Simulation summary

According to DFT (PBEsol), monoclinic ordered Sn₀.₄Ge₀.₆S₀.₂Te₀.₁Se₀.₇ (No. 6) has a ΔE_mix vs. R3m Sn₂Ge₃SSe₄ and R3m Sn₂Ge₃STe₄ of 3.884 meV per atom.